HSE12s gives MgGeAs2 in I-42d a calculated band gap of 1.56 eV.
AM05 gives Ru2Mo in C2/m an average volume per atom of 14.0 A^3/atom.
DFT (r2SCAN) gives Hf4InGa in C2/m a calculated band gap of 0.00 eV.
SCAN+rVV10 gives β-Pt2Si (shear strain of +1.12% between the [0001] and [1-100] directions) a N(E) within ~0.2 eV of E_F of 0.199 states/eV per atom.